First-principles data

We ran r2SCAN+rVV10 on the clean (111) surface of gold with adsorbed N,N-dimethyltrimethylsilylamine (molecular adsorption, coverage 0.86 nm⁻²) (remark: the real surface's reconstruction is left out) and found that its shortest bond from adsorbate N to surface Au is 2.69 Å, its largest change in Si-N bond length on adsorption is 0.053 Å and its largest change in C-N bond length on adsorption is 0.019 Å.